cubic yttrium oxide (Ia-3), calcium dopant on an yttrium site complexed with a zirconium dopant on an yttrium site, charge -1, spin 1/2, on the Y site with 6 O at a mean 2.28 Å and the Y site with 6 O at a mean 2.28 Å, about C1 symmetry, nucleus: Zr with 6 O at 2.14 to 2.29 Å, part of the defect and with the most spin / hybrid DFT (HSE06) (remark: hardly checked against measurements for such a metal; the isotropic part is numerically unsure by about 3 MHz; the isotropic part lacks core polarization) / ⁹¹Zr isotropic hyperfine coupling constant: -17.4 MHz
gaseous SnH3Ph, name: trihydrido(phenyl)tin / G0W0@ωB97X-D3(BJ)//ωB97X-D3(BJ) (remark: not checked against measurements) / electron binding energy of occupied level 14, numbered downward from the highest with degenerate levels taken together: 26.4 eV